First-principles data

Q: What does vdW-DF3-opt2 give for ordered KBr₀.₅I₀.₅ [P4/mmm]?
A: The C13 is 3.19 GPa, the C33 is 37.76 GPa, the C44 is 4.09 GPa, the VRH Poisson's ratio is 0.278, the isotropic aggregate V_P is 2.878 km s⁻¹ and the polycrystalline transverse sound velocity is 1.597 km s⁻¹.

Q: What does DFT-LDA give for ZrIr [P4/mmm]?
A: The C13 is 213.6 GPa, the C33 is 329.5 GPa, the C44 is 62.29 GPa, the VRH Poisson's ratio is 0.396, the isotropic aggregate V_P is 4.637 km s⁻¹ and the polycrystalline transverse sound velocity is 1.925 km s⁻¹.

Q: What does DFT (PBEsol) give for LiMgBN2 [I-4m2]?
A: The C13 is 65.59 GPa, the C33 is 167.7 GPa, the C44 is 9.84 GPa, the VRH Poisson's ratio is 0.370, the isotropic aggregate V_P is 7.903 km s⁻¹ and the polycrystalline transverse sound velocity is 3.593 km s⁻¹.

Task: estimate the r2SCAN meta-GGA result for MgTi3Cu4 [R-3m].
Answer: C13 70.49 GPa, C33 224.7 GPa, C44 40.81 GPa, maximum spin magnetic moment on a single atom 0.874 μB, VRH Poisson's ratio 0.335 and isotropic aggregate V_P 5.493 km s⁻¹

Task: estimate the DFT (PBEsol) result for MgSc₂O [R3̄m].
Answer: C13 37.62 GPa, C33 150.4 GPa, C44 30.08 GPa, VRH Poisson's ratio 0.278, isotropic aggregate V_P 6.530 km s⁻¹ and polycrystalline transverse sound velocity 3.622 km s⁻¹

Task: estimate the DFT (PBEsol) result for PuB6 [P4/mmm].
Answer: C13 18.07 GPa, C33 491.2 GPa, C44 54.44 GPa, VRH Poisson's ratio 0.259, isotropic aggregate V_P 6.406 km s⁻¹ and polycrystalline transverse sound velocity 3.652 km s⁻¹

Q: What does DFT (PBEsol) give for BaCaPH [P6₃mc]?
A: The C13 is 28.22 GPa, the C33 is 37.44 GPa, the C44 is 23.94 GPa, the VRH Poisson's ratio is 0.292, the isotropic aggregate V_P is 4.215 km s⁻¹ and the polycrystalline transverse sound velocity is 2.283 km s⁻¹.

Task: estimate the DFT (PBEsol) result for MoNi₄ [R3̄m].
Answer: C13 132.2 GPa, C33 414.4 GPa, C44 88.94 GPa, maximum spin magnetic moment on a single atom 0.571 μB, VRH Poisson's ratio 0.353 and isotropic aggregate V_P 5.847 km s⁻¹

Q: What does DFT-LDA give for Co₂NiPd [P4/nmm]?
A: The C13 is 203.6 GPa, the C33 is 326.6 GPa, the C44 is 147.0 GPa, the maximum spin magnetic moment on a single atom is 1.777 μB, the orbital contribution to the magnetic moment of the most magnetic element is 0.078 μB and the VRH Poisson's ratio is 0.305.